Calculated properties

DD-r²SCAN predicts that a H–O defect pair (H$_{i}$–O$_{i}$) in β-N$_4$Si$_3$ (μ$_{tot}$(q = 0) = 1 μB, μ$_{tot}$(q = -1) = 0 μB, q = 0 in a metastable atomic configuration) (remark: one charge is never the lowest (negative U); from an extrapolated curve; such values missed their lab check) has a reorganization energy in charge state 0, from the optimized geometry of charge state -1 of 1.50 eV and a Huang–Rhys factor on the q = 0 potential energy surface, starting from the q = -1 structure of 31.
optB88-vdW//rev-vdW-DF2 predicts that MoF4 adsorbed on Mo(110) (remark: the same calculation in rev-vdW-DF2 missed its lab check on binding energies) has a harmonic Gibbs free energy of adsorption at 10 Pa and 200 °C of -2.82 eV, a harmonic Gibbs free energy of adsorption at 10 Pa and 300 °C of -2.51 eV and a harmonic Gibbs free energy of adsorption at 10 Pa and 400 °C of -2.21 eV.